Formula & Symmetry & Case & Method & ΔE$_f$ [eV/atom] \\
\hline
Be5 Zr1 & P6/mmm & non-spin-polarized & DFT (r2SCAN) & -0.26 \\
Ta3Re2C3 & I4/mmm & - & DFT (r2SCAN) & -0.57 \\
LaRuSn & C2/m & - & DFT (r2SCAN) & -0.63 \\
cubic spinel indium zinc sulfide & - & - & r2SCANh & -0.86 \\
NiTa3O8 & Amm2 & - & DFT (PBE) & -2.36 \\
Ni5 Pt1 Ti2 & Cmcm & - & DFT (PBE) & -0.57 \\
Cd1 O5 Sr4 & I4/m & - & r2SCANh & -2.61 \\
Br3 H2 N1 P1 & P1 & - & r2SCAN+D4 & -0.29 \\